Computed values

According to DD-RSH-CAM, BaSn2Te3 (space group P-3m1) has a calculated electronic band gap of 1.05 eV.